Calculated properties

- Zn6Se5Te(10-10) surface (P31m, no. 157), 18.1-Å-thick slab: DFT-r2SCAN ionization potential 5.8 eV
- SrSiO3 (Pm-3m, no. 221), Nb atom occupying a Si lattice site, dopant: Nb, 25%: WC net spin moment of the cell 1 μB, largest spin moment on one atom 0.605 μB
- Sc3Zn2In (P4/mmm, no. 123), W atom occupying a Sc lattice site (8-fold site), 1 out of 12: DFT-r2SCAN lattice constant a 3.327 Å, lattice constant c 10.41 Å, mean distance from the doped site to its 8 nearest neighbours 2.748 Å, change in volume per atom -2.631 %
- Pt5S4Se6 (P-3m1): HSE06+D3(BJ) calculated widest gap near the Fermi level 0.468 eV, calculated gap between filled and empty levels 0.468 eV
- In2Al3P4Sb(010) surface (Cm, no. 8), 6.1-Å-thick slab: DFT-PBEsol calculated smallest direct gap 0.609 eV
- Y2Cr2CSi2 (C2/m), Sb substituting for Si, 1 in 8: DFT (LDA) (remark: doubtful: it includes the strain energy of another functional's geometry) substitution energy 0.8 eV
- Na3HS2O8 (P21/c, no. 14), N atom occupying an O lattice site (site 2 of 8), 1 out of 32: TASK net spin moment of the cell 1.003 μB, largest spin moment on one atom 0.620 μB
- BaAgZn2(11-20) surface (R3m, no. 160), 9.0-Å-thick slab: DFT-PBEsol work function 3.2 eV
- RhZn (Pm-3m, no. 221): v2-sregTM density of states within about 0.2 eV of the Fermi level 0.624 states/eV per atom, mean Fermi velocity 5.642 10⁵ m/s
- TaWMo2(010) surface (Imm2, no. 44), 4.5-Å-thick slab: HISS calculated band gap 0.0 eV
- Sc4As3Te (Cmmm, no. 65), S atom occupying a Te lattice site, 1 out of 4: DFT-PBEsol density of states within about 0.4 eV of the Fermi level 0.282 states/eV per atom
- TiSn3S8 (R-3m, no. 166), neutral S vacancy (next to 2 Sn and 1 Ti), cell size N_atoms = 24: HSEsol calculated widest gap near the Fermi level 0.611 eV, calculated gap between filled and empty levels 0.611 eV
- InGaF6(11-20) surface (R-3, no. 148), 5.2-Å-thick slab: DFT-PBEsol ionization potential 9.8 eV
- CsBi2F7(100) surface (Cmmm, no. 65), 14.5-Å-thick slab: HISS electron affinity 2.4 eV
- PdGeS3 (C2/m, no. 12), Si atom occupying a Ge lattice site, 1 out of 6: DFT (LDA) (remark: doubtful: it includes the strain energy of another functional's geometry) substitution energy -0.9 eV
- Zn2CdHg2Se2Te3 (P1, no. 1): DFT (LDA) volume 28 Å³/atom